Compound  Symmetry  Case  Method  Remark  Result
RhCl(PF3)2 adsorbed on Rh(111) precovered with 5.1 O per nm²  -  1.57 nm² cell  optB88-vdW//rev-vdW-DF2  the same calculation in rev-vdW-DF2 missed its lab check on clean surfaces  adsorption energy (negative if bound) -2.77 eV
exchange reaction WBr5(g) + AlCl3(g) → WBr4Cl(g) + AlBrCl2(g)  -  -  collision-limit rate theory on ωB97M-V//ωB97X-D3(BJ)  not checked against measurements; no saddle was found, and the real rate may be far lower; strong spin-orbit coupling is left out  log10 of an upper bound on the rate constant in cm³ molecule⁻¹ s⁻¹ (100 °C, high-pressure limit) -9.8; log10 of an upper bound on the rate constant in cm³ molecule⁻¹ s⁻¹ (200 °C, high-pressure limit) -9.7; log10 of an upper bound on the rate constant in cm³ molecule⁻¹ s⁻¹ (300 °C, high-pressure limit) -9.7; log10 of an upper bound on the rate constant in cm³ molecule⁻¹ s⁻¹ (400 °C, high-pressure limit) -9.7
LaCl3(10-10) surface  -  reaction La* + 3 Cl* + 3 CF3COOH(g) → La vacancy + La(CF3COO)3(g) + 3 HCl(g) at a top La atom (originally bonded to 8 Cl), 1.96 nm² cell  HSE06-D3(BJ)//r²SCAN+rVV10  r2SCAN+rVV10 missed its lab check on which materials etch  overall reaction energy per atom removed 4.71 eV
isolated slab of 6 cation layers cleaved from bulk rutile GeO2 (P42/mnm) along the (101) plane  -  2×1 cell, with 2 × (O replaced by NH) on each face per 46 Å² cell  r²SCAN+rVV10  not checked against measurements  mean bond length in cation layer 1 (counted from the surface, mean of both faces) 1.802 Å; mean bond length in cation layer 2 (counted from the surface, mean of both faces) 1.881 Å; mean bond length in cation layer 3 (counted from the surface, mean of both faces) 1.888 Å
amorphous In-Ga mixed oxide with a molar In-to-Ga ratio of 1:1  -  O atom (bonded to 2 In and 1 Ga; 2.83 Å from the defect) at an O vacancy with one H 2.6 Å away (charge -1; as H on metal; the missing O was bonded to 2 In and 1 Ga; the metals nearest to the vacant site are Ga at 1.6 Å, In at 1.9 Å, In at 2.0 Å, Ga at 3.6 Å and In at 3.7 Å)  LAK on r²SCAN geometries  such values missed their lab check; a learned potential made the glass; metals trap two of the electrons, and in HSE06 such forms are almost never as stable as charge +1  quadrupole coupling C_Q of ¹⁷O 4.85 MHz
alpha-Al2O3  R-3c  C on Al's site next to Si on Al's site, charge -1, C1 symmetry, local vibrational mode: the 5th highest of 5, mostly of atoms other than the defect's C and Si  DFT-r2SCAN  may lie within the host's longitudinal optical band  share of the mode's kinetic energy (on an O 1.63 Å from the defect's Si) 0.37; share of the mode's kinetic energy (on an O 1.61 Å from the defect's Si) 0.19; share of the mode's kinetic energy (on an O 1.60 Å from the defect's Si) 0.18; share of the mode's kinetic energy (on the defect's Si) 0.04; share of the mode's kinetic energy (on the defect's C) 0.03
4H-silicon carbide  -  defect pair of an interstitial hydrogen atom and a vanadium dopant on a silicon site, on the quasi-cubic site of Si, net spin 1 μB at charge +1 and 2 μB at charge 0  DFT-HSE06  such values missed their lab check  emission width at 0 K (electron capture at charge +1) 0.34 eV; emission width at 0 K (hole capture at charge 0) 0.32 eV
In2O3 (amorphous)  -  O atom (bonded to 4 In; 2.98 Å from the defect) at an O vacancy holding one H (charge +1; as H on metal; the missing O was bonded to 4 In; nearest metals In at 2.3 Å, In at 2.4 Å, In at 2.5 Å, In at 2.6 Å and In at 3.5 Å)  DFT-r2SCAN  not checked against measurements; a learned potential made the glass; without the cell's charged background, about 0.2 eV higher per unit of positive charge; with the core hole its sign may differ  initial-state O 1s binding-energy shift (relative to its element's mean in the defect-free film) 0.03 eV; initial-state O 1s binding-energy shift (relative to the same atom without the defect) -0.03 eV